## decomposition of surface-bound CH3C(CH2)N to surface-bound CH3C(CH)N and hydrogen adatom on Mo(321)
rev-vdW-DF2 results
transition-state C–H bond length for the bond being broken: 1.57 angstrom
ν‡ (magnitude of the imaginary frequency, fixed slab): 1052 1/cm
net Bader charge of the adsorbate at the transition state: -1.40 e
ZPE correction to the forward barrier: -0.14 eV